Calculated properties

Q: What does HSE06 hybrid DFT give for a pair made of In at the Sn position and In at the Sn position in alpha-tin monoxide (remark: shallow levels aren't counted)?
A: The highest stable charge is 0 e and the lowest stable charge is -2 e.